Computed values

Crystal; Symmetry; System; Functional; Remark; Result
4H-silicon carbide; -; (0001) in-plane biaxial strain of +0.75%; PBE; -; "strain-induced change in total energy 2.063 meV per atom; half-trace of the in-plane stress tensor (compression negative) 4.221 GPa"
TaNb2P3; Fdd2; -0.75% biaxial strain in the (001) plane; PBEsol; -; "strain-induced change in total energy 2.180 meV per atom; half-trace of the in-plane stress tensor (compression negative) -3.016 GPa"
TaNbO5; Pm; -0.8% biaxial strain in the (001) plane; PET-OMAD-S (machine-learned potential); -; "strain-induced change in total energy 2.071 meV per atom; half-trace of the in-plane stress tensor (compression negative) -2.958 GPa"
anti-CdCl2-type cesium oxide; R-3m; (0001) in-plane biaxial strain of -1.2%; PBEsol; -; "strain-induced change in total energy 0.891 meV per atom; half-trace of the in-plane stress tensor (compression negative) -0.360 GPa"
Mg5ZnO6; C2/m; +0.75% biaxial strain in the (010) plane; SevenNet-l3i5 (machine-learned potential); -; "strain-induced change in total energy 1.070 meV per atom; half-trace of the in-plane stress tensor (compression negative) 2.322 GPa"
InN₃ScY; P-3m1; (0001) in-plane biaxial strain of +0.75%; MACE-MPA-0+D3(BJ) (machine-learned potential); -; "strain-induced change in total energy 1.782 meV per atom; half-trace of the in-plane stress tensor (compression negative) 2.928 GPa"
ordered In₀.₇₅Al₀.₂₅N; Pc; (001) in-plane biaxial strain of +1%; r2SCAN; -; "strain-induced change in total energy 2.286 meV per atom; half-trace of the in-plane stress tensor (compression negative) 2.753 GPa"
karrooite (magnesium dititanate); Cmcm; +4.5% shear deformation between [010] and [001]; GFN1-xTB (tight binding); -; "strain-induced change in total energy 3.941 meV per atom; shear component of the stress tensor 2.830 GPa"
MgCdZn3O5; R3m; -1.5% biaxial strain in the (10-10) plane; PBE; -; "strain-induced change in total energy 3.273 meV per atom; half-trace of the in-plane stress tensor (compression negative) -2.592 GPa"
AlGaNP; Pm; +0.75% shear deformation between [001] and [100]; r2SCAN; -; "strain-induced change in total energy 0.158 meV per atom; shear component of the stress tensor 0.435 GPa"
wurtzite indium phosphide; -; [1-100] axis strained by +1.6%, remaining dimensions unchanged; PBE; -; "strain-induced change in total energy 2.184 meV per atom; stress along the uniaxial loading direction (positive for tension) 1.617 GPa"
Cu2O; Pn-3m; +1% uniaxial strain along [111]; PBEsol; -; "strain-induced change in total energy 0.072 meV per atom; stress along the uniaxial loading direction (positive for tension) 0.139 GPa"
N₂TaV; P-6; +2% biaxial (0001) strain at constant perpendicular cell length; PET-OMAD-S (machine-learned potential); -; "strain-induced change in total energy 18.19 meV per atom; half-trace of the in-plane stress tensor (compression negative) 13.62 GPa"
ordered CdS₀.₅Se₀.₅; I2₁2₁2₁; (001) in-plane biaxial strain of -1%; PET-OMat-S (machine-learned potential); -; "strain-induced change in total energy 0.840 meV per atom; half-trace of the in-plane stress tensor (compression negative) -0.472 GPa"
Co₃IrRu₃; P3m1; [0001] axis strained by -3%, remaining dimensions unchanged; PBE; doubtful; strain-induced change in total energy 18.05 meV per atom
C₄CrTi₄V; C2/m; (001) in-plane biaxial strain of -2.4%; SevenNet-0 (machine-learned potential); -; "strain-induced change in total energy 15.83 meV per atom; half-trace of the in-plane stress tensor (compression negative) -9.373 GPa"
zinc-blende magnesium sulfide; -; [111] axis strained by +1.5%, remaining dimensions unchanged; PBE+D3(BJ); -; "strain-induced change in total energy 1.530 meV per atom; stress along the uniaxial loading direction (positive for tension) 1.475 GPa"
alpha-calcium fluoride; -; (001) in-plane biaxial strain of -2%; PBEsol; -; "strain-induced change in total energy 7.317 meV per atom; half-trace of the in-plane stress tensor (compression negative) -3.954 GPa"
ordered In₀.₈Ga₀.₂P₀.₆Sb₀.₄; R3m; (0001) in-plane biaxial strain of +1.5%; PET-MAD-S 1.6 (machine-learned potential); -; "strain-induced change in total energy 3.808 meV per atom; half-trace of the in-plane stress tensor (compression negative) 1.450 GPa"
O₆ScSr₂Ta; C2/c; (001) in-plane biaxial strain of +0.5%; r2SCAN+D3(BJ); -; "strain-induced change in total energy 0.554 meV per atom; half-trace of the in-plane stress tensor (compression negative) 1.447 GPa"
GaHg₂Ni₃; P4/mmm; [110] axis strained by +1.5%, remaining dimensions unchanged; PET-OMat-S (machine-learned potential); -; "strain-induced change in total energy 1.790 meV per atom; stress along the uniaxial loading direction (positive for tension) 2.580 GPa"
ordered Sc₀.₇₅Al₀.₂₅N; R-3m; (10-10) in-plane biaxial strain of +1.5%; PET-MAD-S 1.6+D3(BJ) (machine-learned potential); -; "strain-induced change in total energy 7.033 meV per atom; half-trace of the in-plane stress tensor (compression negative) 7.034 GPa"
hafnium trisulfide (HfS₃); P2₁/m; uniaxial strain ∥ [001]: -3%; PBE+D3(BJ); -; "strain-induced change in total energy 3.504 meV per atom; stress along the uniaxial loading direction (positive for tension) -1.887 GPa"
KLaO₆Ti₂; Amm2; (001) in-plane biaxial strain of +1%; vdW-DF-C09; -; "strain-induced change in total energy 2.939 meV per atom; half-trace of the in-plane stress tensor (compression negative) 3.865 GPa"
A15 Nb₃Pt; Pm-3n; uniaxial strain ∥ [110]: +1%; PET-OMat-S (machine-learned potential); -; "strain-induced change in total energy 1.136 meV per atom; stress along the uniaxial loading direction (positive for tension) 2.018 GPa"
2H-tungsten diselenide; -; +2% biaxial (0001) strain at constant perpendicular cell length; GFN1-xTB (tight binding); -; "strain-induced change in total energy 9.346 meV per atom; half-trace of the in-plane stress tensor (compression negative) 3.804 GPa"
ordered InGa₀.₅Al₀.₅O₃; R3; +2.4% biaxial (0001) strain at constant perpendicular cell length; SevenNet-l3i5 (machine-learned potential); -; "strain-induced change in total energy 18.16 meV per atom; half-trace of the in-plane stress tensor (compression negative) 10.21 GPa"
ordered BaZr₀.₅Ti₀.₅O₃; P4/mmm; [110] axis strained by +1.5%, remaining dimensions unchanged; PBEsol; -; "strain-induced change in total energy 2.734 meV per atom; stress along the uniaxial loading direction (positive for tension) 4.407 GPa"
AgReO4; I41/a; +2.4% biaxial strain in the (100) plane; r2SCAN; -; "strain-induced change in total energy 2.828 meV per atom; half-trace of the in-plane stress tensor (compression negative) 1.483 GPa"
ordered Ga₀.₁₂₅Al₀.₈₇₅N; Pmm2; [001] axis strained by +1.5%, remaining dimensions unchanged; PBEsol; -; "strain-induced change in total energy 2.018 meV per atom; stress along the uniaxial loading direction (positive for tension) 4.239 GPa"
zinc-blende ZnS; F-43m; -1% biaxial strain in the (111) plane; PBEsol; -; "strain-induced change in total energy 2.046 meV per atom; half-trace of the in-plane stress tensor (compression negative) -1.642 GPa"
tetragonal BaO2; I4/mmm; -2% biaxial strain in the (110) plane; MACE-MPA-0 (machine-learned potential); -; "strain-induced change in total energy 7.974 meV per atom; half-trace of the in-plane stress tensor (compression negative) -3.865 GPa"